PBEsol on HSE06 geometries gives the W_Hf–Sc_Hf complex in monoclinic hafnia (P21/c) (charge -1, spin 1, about C1 symmetry, nucleus: W with 7 O at 1.99 to 2.21 Å, part of the defect and with the most spin) a net spin on the atom (in its Voronoi cell) of 1.370 electrons.